Simulation summary

compound, space group, case, method, remark, result
Pb4Cd2Se5Te, P-3m1, -0.75% biaxial strain in the (0001) plane, PET-MAD-S 1.6 (machine-learned potential), -, "energy relative to the unstrained cell 0.723 meV/atom; mean in-plane stress, positive in tension -0.539 GPa"
marcasite-type FeSe2, -, +1% (010) biaxial strain, GGA-PBEsol, -, "energy relative to the unstrained cell 3.136 meV/atom; mean in-plane stress, positive in tension 3.206 GPa"
hcp Au, -, -1% strain applied along the [11-20] axis, HSE, "doubtful: the k-mesh, or the interpolation on it, may be too coarse", "energy relative to the unstrained cell -0.992 meV/atom; uniaxial stress, positive in tension 0.754 GPa"
Ca4N2ClI, "R-3m, rhombohedral", -2.4% (11-20) biaxial strain, r2SCAN+D4, -, "energy relative to the unstrained cell 10.24 meV/atom; mean in-plane stress, positive in tension -3.441 GPa"